Computed values

Task: estimate the GGA-PBEsol result for GaAgBaGe2 (#119).
Answer: density of states within about 0.2 eV of the Fermi level 0.293 states/eV per atom

Q: What does r2SCAN meta-GGA give for a (010) slab of In4Au3Sb2 (#71) (d_slab = 7.0 Å) (remark: doubtful: the cell's symmetry or starting geometry may have kept it from a lower structure)?
A: The distance between the film's outermost nuclei is 5.212 Å.

Task: estimate the HSE06 hybrid DFT result for PdLaGe2 (#63) (remark: doubtful: it includes the strain energy of another functional's geometry).
Answer: formation energy -0.96 eV per atom

Q: What does r2SCAN meta-GGA give for a neutral Al vacancy in ZrRhAl2 (P4/mmm) (32-atom cell)?
A: The mean outward shift of the defect site's first shell of neighbours is 0.006 Å and the largest shift of a host atom is 0.068 Å.

Task: estimate the HSE06 hybrid DFT result for InGa4AsSb4 (Cm).
Answer: calculated widest gap near the Fermi level 0.466 eV and calculated gap between filled and empty levels 0.466 eV

Q: What does mBJ give for germanium-site chromium in chalcopyrite CdGeAs2 (1 of 8 replaced)?
A: The net spin moment of the cell is 2 μB and the largest spin moment on one atom is 1.969 μB.

Q: What does r2SCAN meta-GGA give for Ge substituting for Si in PtNiSi (P4/nmm) (1 in 8)?
A: The substitution energy is 0.87 eV.

Q: What does LDA (VWN) give for ordered W0.25Mo0.75STe (#187)?
A: The calculated gap between filled and empty levels is 0.000 eV.

Q: What does r2SCAN meta-GGA give for a (010) film of Hf2S3 (about 11 Å thick, with Te for the outermost S)?
A: The work function is 4.08 eV.

Task: estimate the HSE06 hybrid DFT result for TiCu4Te4 (#121).
Answer: calculated widest gap near the Fermi level 1.619 eV and calculated gap between filled and empty levels 1.619 eV

Task: estimate the HSE06 hybrid DFT result for AuPt2La2 (#127).
Answer: density of states within about 0.4 eV of the Fermi level 0.482 states/eV per atom

Task: estimate the r2SCAN meta-GGA result for a (100) slab of AuV (#11) (d_slab = 5.5 Å).
Answer: work function 4.32 eV

Q: What does optPBE-vdW give for the (11-20) surface of ZrNb2WN4 (P3m1) (7.4 Å film)?
A: The density of states within about 0.2 eV of the Fermi level is 0.484 states/eV per atom.

Q: What does GGA-PBEsol give for LaBiO2Te (I4mm)?
A: The volume is 20.6 Å³ per atom.

Q: What does HSE06 hybrid DFT give for palladium-site indium (next to 4 Ca and 8 Pd) in Pd6TaCa (#123) (1 of 24 replaced)?
A: The substitution energy is 0.31 eV.

Task: estimate the GGA-PBEsol result for a (100) slab of CrB-type PtNd (d_slab = 5.8 Å).
Answer: mean distance to the nearest neighbour 2.835 Å, distance between the film's outermost nuclei 3.699 Å and shortest distance between two atoms 2.801 Å

Task: estimate the r2SCAN meta-GGA result for ordered CaS0.8Se0.2 (#12).
Answer: formation energy -2.43 eV per atom

Task: estimate the HISS result for a neutral antimony-site vacancy in double perovskite LuBa2SbO6 (supercell of 40 atoms).
Answer: calculated widest gap near the Fermi level 2.549 eV, calculated gap between filled and empty levels 0.000 eV, net spin moment of the cell 5 μB and largest spin moment on one atom 0.755 μB

Q: What does GGA-PBEsol give for GaLaTeS (#6)?
A: The mean electron effective mass is 0.80 electron masses.

Q: What does r2SCAN meta-GGA give for bromine-site tellurium (next to 2 Mg and 1 Ni) in NiMg2Br6 (#12) (1 of 18 replaced)?
A: The calculated widest gap near the Fermi level is 2.442 eV and the calculated gap between filled and empty levels is 0.381 eV.

Q: What does SevenNet-0+D3(BJ) (machine-learned potential) give for a neutral hydrogen-site vacancy (6-fold site) in CdCs3H5 (#140) (vs. pure elements, 36 atoms/cell)?
A: The formation energy is -0.14 eV.

Q: What does LDA+U give for S substituting for O (site 4 of 4) in MgMn4O8 (C2) (1 in 16)?
A: The net spin moment of the cell is 0.000 μB and the largest spin moment on one atom is 3.750 μB.

Q: What does GGA-PBEsol give for Cu2Mg2Au3 (#107)?
A: The volume is 15.7 Å³ per atom.

Q: What does GGA-PBEsol give for NbIrIn (P-62m)?
A: The formation energy is -0.29 eV per atom.